{"compound": "ZrS₂/MoₓW₁₋ₓSe₂ (x = 0.5) vdW heterojunction", "method": "HSE06 with r²SCAN's spin-orbit shift", "calculated Eg(bottom layer) [eV]": 1.76, "calculated Eg(top layer) [eV]": 1.98}
{"compound": "WSSe on PtSSe", "method": "HSE06 with r²SCAN's spin-orbit shift", "calculated Eg(bottom layer) [eV]": 2.11, "calculated Eg(top layer) [eV]": 1.90}
{"compound": "BiOI/BiTeCl vdW heterojunction", "method": "HSE06 with r²SCAN's spin-orbit shift", "calculated Eg(bottom layer) [eV]": 1.54, "calculated Eg(top layer) [eV]": 2.01}
{"compound": "GaS on SnSe2", "method": "HSE06 with r²SCAN's spin-orbit shift", "calculated Eg(bottom layer) [eV]": 1.45, "calculated Eg(top layer) [eV]": 3.30}
{"compound": "PtO₂/GaSe vdW heterojunction", "method": "HSE06 with r²SCAN's spin-orbit shift", "calculated Eg(bottom layer) [eV]": 2.98, "calculated Eg(top layer) [eV]": 3.43}
{"compound": "MgAl₂S₄/In2Se3-oct vdW heterojunction", "method": "HSE06 with r²SCAN's spin-orbit shift", "remark": "unreliable, as it has next to no gap", "calculated Eg(bottom layer) [eV]": 1.50, "calculated Eg(top layer) [eV]": 3.02}
{"compound": "TeO₂/HfNCl vdW heterojunction", "method": "HSE06 with r²SCAN's spin-orbit shift", "calculated Eg(bottom layer) [eV]": 3.37, "calculated Eg(top layer) [eV]": 3.67}
{"compound": "PtTeSe on MoSe2", "method": "HSE06 with r²SCAN's spin-orbit shift", "calculated Eg(bottom layer) [eV]": 1.79, "calculated Eg(top layer) [eV]": 1.13}
{"compound": "HfSeS/PtSeS vdW heterojunction", "method": "HSE06 with r²SCAN's spin-orbit shift", "calculated Eg(bottom layer) [eV]": 2.11, "calculated Eg(top layer) [eV]": 1.41}
{"compound": "PdS₂/MoTeS vdW heterojunction", "method": "HSE06 with r²SCAN's spin-orbit shift", "calculated Eg(bottom layer) [eV]": 1.49, "calculated Eg(top layer) [eV]": 2.21}
{"compound": "TiNBr/InSe vdW heterojunction", "method": "HSE06 with r²SCAN's spin-orbit shift", "calculated Eg(bottom layer) [eV]": 2.39, "calculated Eg(top layer) [eV]": 1.60}
{"compound": "PtSe₂/MoSi₂N₄ vdW heterojunction", "method": "HSE06 with r²SCAN's spin-orbit shift", "calculated Eg(bottom layer) [eV]": 2.40, "calculated Eg(top layer) [eV]": 1.74}
{"compound": "TeO₂/GaSe vdW heterojunction", "method": "HSE06 with r²SCAN's spin-orbit shift", "calculated Eg(bottom layer) [eV]": 2.98, "calculated Eg(top layer) [eV]": 3.67}
{"compound": "WSSe/PtSTe vdW heterojunction", "method": "HSE06 with r²SCAN's spin-orbit shift", "calculated Eg(bottom layer) [eV]": 1.23, "calculated Eg(top layer) [eV]": 1.90}
{"compound": "PtSeS on MoTe2", "method": "HSE06 with r²SCAN's spin-orbit shift", "calculated Eg(bottom layer) [eV]": 1.37, "calculated Eg(top layer) [eV]": 2.11}
{"compound": "WSSe/MoSSe vdW heterojunction", "method": "HSE06 with r²SCAN's spin-orbit shift", "calculated Eg(bottom layer) [eV]": 1.94, "calculated Eg(top layer) [eV]": 1.90}
{"compound": "BiOBr/SiH vdW heterojunction", "method": "HSE06 with r²SCAN's spin-orbit shift", "calculated Eg(bottom layer) [eV]": 2.91, "calculated Eg(top layer) [eV]": 3.08}
{"compound": "SnSe2 on PtSe2", "method": "HSE06 with r²SCAN's spin-orbit shift", "calculated Eg(bottom layer) [eV]": 1.74, "calculated Eg(top layer) [eV]": 1.45}
{"compound": "ZrSSe/BiBrTe vdW heterojunction", "method": "HSE06 with r²SCAN's spin-orbit shift", "calculated Eg(bottom layer) [eV]": 1.41, "calculated Eg(top layer) [eV]": 1.38}
{"compound": "ZrSeS/MoTe₂ vdW heterojunction", "method": "HSE06 with r²SCAN's spin-orbit shift", "calculated Eg(bottom layer) [eV]": 1.37, "calculated Eg(top layer) [eV]": 1.38}
{"compound": "MoS₂/PtTe₂ vdW heterojunction", "method": "HSE06 with r²SCAN's spin-orbit shift", "calculated Eg(bottom layer) [eV]": 0.646, "calculated Eg(top layer) [eV]": 2.07}
{"compound": "WSSe/HfS₂ vdW heterojunction", "method": "HSE06 with r²SCAN's spin-orbit shift", "calculated Eg(bottom layer) [eV]": 2.01, "calculated Eg(top layer) [eV]": 1.90}
{"compound": "BiTeCl/HfSeS vdW heterojunction", "method": "HSE06 with r²SCAN's spin-orbit shift", "calculated Eg(bottom layer) [eV]": 1.41, "calculated Eg(top layer) [eV]": 1.54}
{"compound": "PtS2 on MoSeS", "method": "HSE06 with r²SCAN's spin-orbit shift", "calculated Eg(bottom layer) [eV]": 1.94, "calculated Eg(top layer) [eV]": 2.62}
{"compound": "MoₓW₁₋ₓTe₂ (x = 0.5)/WS₂ vdW heterojunction", "method": "HSE06 with r²SCAN's spin-orbit shift", "calculated Eg(bottom layer) [eV]": 2.04, "calculated Eg(top layer) [eV]": 1.29}
{"compound": "PtTeSe on MoSSe", "method": "HSE06 with r²SCAN's spin-orbit shift", "calculated Eg(bottom layer) [eV]": 1.94, "calculated Eg(top layer) [eV]": 1.13}
{"compound": "ZrSSe/HfSe₂ vdW heterojunction", "method": "HSE06 with r²SCAN's spin-orbit shift", "calculated Eg(bottom layer) [eV]": 1.13, "calculated Eg(top layer) [eV]": 1.38}
{"compound": "ZrS₂/MoSSe vdW heterojunction", "method": "HSE06 with r²SCAN's spin-orbit shift", "calculated Eg(bottom layer) [eV]": 1.94, "calculated Eg(top layer) [eV]": 1.98}